- β-Si$_{3}$N$_{4}$(0001) with surface densities of 6.0 nm⁻² for OH and 6.0 nm⁻² for NH, gain peak (mostly the umbrella of CH3 bonded to Si) in the infrared difference spectrum (after less before, reacting groups only, field normal to the surface, 20 cm-1 line width) of the step O-H* + SiMe3(NMe2) → O-SiMe3* + HNMe2, computational cell 1.5 nm² in area: r2SCAN+rVV10 (remark: such values missed their lab check in r2SCAN+rVV10; the product may have lower forms) ν̃_harm 1283 1/cm
- baddeleyite (zirconia), complex of substitutional yttrium on the zirconium site and substitutional silicon on the zirconium site (Y$_\text{Zr}$–Si$_\text{Zr}$), charge -1, C1 symmetry, local vibrational mode: the highest of 3: HSE06 at r2SCAN's lattice (remark: its lab check passed, but had no case like this) ν$_{harm}$ 929 1/cm
- zinc-blende GaAs [F-43m], Se on As's site next to Si on As's site, charge 0, Cs symmetry, local vibrational mode: the highest of 3: r²SCAN ν$_{harm}$ 402 1/cm, harmonic wavenumber for a supercell of 64 lattice sites with single-k-point sampling 401 1/cm, harmonic wavenumber for ²⁸Si → ³⁰Si isotopic substitution at the Si atom of the defect 392 1/cm
- α-cristobalite SiO2(101) with 4.9 single silanols per nm², band of the C-H stretch of CH3 bonded to N (one mode per cell) at the reacting site after the step Hf-O-H* + Hf(NMe2)4 → Hf-O-Hf(NMe2)3* + HNMe2 (earlier: HfCl4 binds at O-H and loses Cl as HCl, then H2O replaces the grafted group's Cl with OH, releasing HCl (three times)), 1.6 nm² cell: r2SCAN+rVV10 (remark: such values missed their lab check in r2SCAN+rVV10; the product may have lower forms) ν̃_harm 3009 1/cm, 0→1 transition wavenumber (Morse oscillator estimate) 2879 1/cm, harmonic frequency with H replaced by D 2218 1/cm
- amorphous InGaZnO$_{4}$ with 6.9 OH/nm², band of the scissor of SiH2 bonded to N and O (mixed with the C-C stretch of CH3 bonded to C; one mode per cell) at the reacting site before the step O-SiH2(NEt2)* + H2O → O-SiH2(OH)* + HNEt2 (earlier: SiH2(NEt2)2 binds at O-H and loses NEt2 as HNEt2), computational cell 1.2 nm² in area: r2SCAN+rVV10 (remark: such values missed their lab check in r2SCAN+rVV10; one small patch, and a learned potential made the glass) ν̃_harm 924 1/cm
- clean Rh(111), band of the Mo-Cl stretch of Cl bonded to Mo (one mode per cell) at the reacting site before the step MoO2Cl* → MoO2* + Cl* (earlier: MoO2Cl2 dissociates at its bond to Cl), computational cell 1.0 nm² in area: r2SCAN+rVV10 (remark: such values missed their lab check in r2SCAN+rVV10) ν̃_harm 413 1/cm
- theta-alumina [C2/m, No. 12], complex of an interstitial hydrogen atom and the aluminum vacancy (H$_\text{i}$–V$_\text{Al}$), charge -1, Cs symmetry, local vibrational mode: the only one, mainly a stretch of O-H: RPBE at r2SCAN's lattice ν$_{harm}$ 3556 1/cm
- beta-Ga2O3 [C2/m], C on O's site next to Si on Ga's site, charge 0, at a 3-fold site of O and a 4-fold site of Ga, C1 symmetry, local vibrational mode: the highest of 4, shared by the defect's C and Si: RPBE at r2SCAN's lattice (remark: its lab check passed, but had no case like this) ν$_{harm}$ 995 1/cm
- clean Al(111), gain peak (mostly the antisymmetric C-H stretch of CH3 bonded to N; the lower in wavenumber of 2 such) in the infrared difference spectrum (after less before, reacting groups only, field normal to the surface, 20 cm-1 line width) of the step SiMe3* → SiMe2* + Me* (earlier: SiMe3(NMe2) dissociates at its bond to NMe2), computational cell 1.1 nm² in area: r2SCAN+rVV10 (remark: such values missed their lab check in r2SCAN+rVV10; the product may have lower forms) ν̃_harm 3032 1/cm
- HfO2 [Pca21], C on O's site next to Y on Hf's site, charge +1, at a 3-fold site of O, C1 symmetry, local vibrational mode: the only one: PBEsol at r2SCAN's lattice (remark: its lab check passed, but had no case like this) ν$_{harm}$ 940 1/cm
- germanium, complex of an interstitial oxygen atom and substitutional sulfur (O$_\text{i}$–S$_\text{Ge}$), at the measured lattice, charge +2, Cs symmetry, local vibrational mode: the highest of 3, an asymmetric Ge-O-Ge stretch: r²SCAN ν$_{harm}$ 839 1/cm, harmonic wavenumber for a supercell of 64 lattice sites with single-k-point sampling 857 1/cm, ω$_{harm}$ (¹⁶O→¹⁸O at defect O) 796 1/cm
- aluminum nitride, complex of a native nitrogen interstitial and substitutional hafnium on the aluminum site (N$_\text{i}$–Hf$_\text{Al}$), charge 0, Cs symmetry, local vibrational mode: the only one: r²SCAN ν$_{harm}$ 1117 1/cm, harmonic vibrational frequency with the defect's ¹⁴N replaced by ¹⁵N 1100 1/cm, harmonic vibrational wavenumber after ¹⁴N → ¹⁵N isotopic substitution of one N atom 1.49 Å from the defect's N 1101 1/cm
- gallium nitride, complex of substitutional lithium on the gallium site and substitutional indium on the gallium site (Li$_\text{Ga}$–In$_\text{Ga}$), charge -2, Cs symmetry, local vibrational mode: the 7th highest of 9, in a phonon gap: r²SCAN (remark: its lab check passed, but had no case like this) ν$_{harm}$ 426 1/cm, harmonic wavenumber ν̃ of the ⁶Li-labeled defect (⁶Li replacing ⁷Li) 435 1/cm, ν̃_harm (¹⁴N → ¹⁵N at an N 2.03 Å from the defect Li) 423 1/cm
- indium phosphide, complex of a phosphorus-on-indium antisite defect and substitutional beryllium on the indium site (P$_\text{In}$–Be$_\text{In}$), charge +1, Cs symmetry, local vibrational mode: the 9th highest of 14 found about its light atoms, mostly of atoms other than the defect's Be and P, in a phonon gap: r²SCAN (remark: its lab check passed, but had no case like this; further local modes may be missing; the cell may be too small) ν$_{harm}$ 252 1/cm
- alpha-quartz GeO2 [P3121], N on O's site next to interstitial H, charge 0, C1 symmetry, local vibrational mode: the 3rd highest of 3, a bend or wag of H across its bond to N, in a phonon gap: PBEsol at r2SCAN's lattice (remark: its lab check passed, but had no case like this) ν$_{harm}$ 685 1/cm
- hexagonal lanthanum oxide [P$\bar{3}$m1, No. 164], complex of the lanthanum vacancy and substitutional nitrogen on the oxygen site (V$_\text{La}$–N$_\text{O}$), charge +4, at a 4-fold site of O, C1 symmetry, local vibrational mode: the 6th highest of 6, mostly of atoms other than the defect's N: r²SCAN (remark: its lab check passed, but had no case like this) ν$_{harm}$ 712 1/cm, harmonic vibrational frequency with the defect's ¹⁴N replaced by ¹⁵N 710 1/cm
- Si$_{0.5}$Ge$_{0.5}$(100) surface with OH on the dimer Si and H on the dimer Ge, in a zigzag pattern along each row, band of the Si-O stretch of O bonded to Hf and Si (mixed with the Hf-O stretch of O bonded to Hf and Si; one mode per cell) at the reacting site after the step O-H* + HfCl4 → O-HfCl3* + HCl, computational cell 1.2 nm² in area: GGA-PBEsol (remark: one random arrangement of the alloy; the product may have lower forms) ν̃_harm 941 1/cm
- (2×1) reconstruction of clean Si(001), band of the Ge-Si stretch of SiH2 bonded to Cl and Ge (mixed with the motion of the slab's own bonds; one mode per cell) at the reacting site after the step SiH3Cl(g) → SiH2Cl* + H* (at the two atoms of one dimer (bare Si and bare Ge)), computational cell 2.4 nm² in area: GGA-PBEsol (remark: the product may have lower forms) ν̃_harm 348 1/cm
- cubic Y2O3 [Ia-3], Ge on Y's site next to N on O's site, charge +1, C1 symmetry, local vibrational mode: the 3rd highest of 4: HSE06 at r2SCAN's lattice (remark: its lab check passed, but had no case like this; may lie within the host's longitudinal optical band) ν$_{harm}$ 639 1/cm
- clean Ir(111), band of the antisymmetric deformation of CH3 bonded to C (2 modes per cell) at the reacting site before the step Et* + H* → C2H6 (earlier: C2H6 dissociates at a bond to H), computational cell 1.0 nm² in area: r2SCAN+rVV10 (remark: such values missed their lab check in r2SCAN+rVV10) harmonic band position averaged over modes with intensities as weights 1436 1/cm, harmonic frequency with H replaced by D 1050 1/cm
- clean Mo(110), band of the C-H stretch of CH3 bonded to C (the lower in wavenumber of 2 such; one mode per cell) at the reacting site after the step ZnEt2 → ZnEt* + Et*, computational cell 1.1 nm² in area: GGA-PBEsol (remark: such values missed their lab check in r2SCAN+rVV10; the product may have lower forms) ν̃_harm 2139 1/cm
- cubic scandium oxide, complex of an interstitial hydrogen atom and the scandium vacancy (H$_\text{i}$–V$_\text{Sc}$), charge 0, C1 symmetry, local vibrational mode: the 2nd highest of 4, a bend or wag of H across its bond to O: r²SCAN ν$_{harm}$ 889 1/cm, harmonic LVM frequency with one ¹⁶O located 0.98 Å from the defect H replaced by ¹⁸O 887 1/cm
- 4H-silicon carbide [P6$_{3}$mc, No. 186], complex of an interstitial oxygen atom and a native carbon interstitial (O$_\text{i}$–C$_\text{i}$), 4H polytype, charge -1, Cs symmetry, local vibrational mode: the 3rd highest of 5 found about its light atoms, shared by the defect's C and O: HSE06 at r2SCAN's lattice (remark: may lie within the host's longitudinal optical band) ν$_{harm}$ 1072 1/cm
- clean Ru(0001), gain peak (mostly the antisymmetric deformation of CH3 bonded to C; the lower in wavenumber of 2 such) in the infrared difference spectrum (after less before, reacting groups only, field normal to the surface, 20 cm-1 line width) of the step SiH3(NiPr2) → SiH3* + NiPr2*, computational cell 1.0 nm² in area: r2SCAN+rVV10 (remark: such values missed their lab check in r2SCAN+rVV10; the product may have lower forms) ν̃_harm 1423 1/cm
- cuprite (cuprous oxide), complex of the oxygen vacancy and substitutional nitrogen on the oxygen site (V$_\text{O}$–N$_\text{O}$), charge 0, Cs but nearly C2v symmetry, local vibrational mode: the highest of 3: r²SCAN (remark: its lab check passed, but had no case like this; a nearby empty level may soften the modes too much) ν$_{harm}$ 712 1/cm, harmonic vibrational frequency with the defect's ¹⁴N replaced by ¹⁵N 693 1/cm
- mixed adlayer of H$_{2}$S, SH and H on sphalerite-structure ZnS(110), formed by adsorbing one molecule per top-layer Zn and dissociating a third of the molecules, band of the free S-H stretch of hydrogen-bonded SH2 bonded to Zn (one mode per cell) at the reacting site after the step S-H* + HfCl4 → S-HfCl3* + HCl, computational cell 1.2 nm² in area: r2SCAN+rVV10 (remark: the product may have lower forms) ν̃_harm 2614 1/cm, harmonic frequency with H replaced by D 1876 1/cm